r2SCAN+rVV10 gives monoclinic Bi4Te5 in C2/m, No. 12 a mean atomic volume of 40.1 Å3/atom.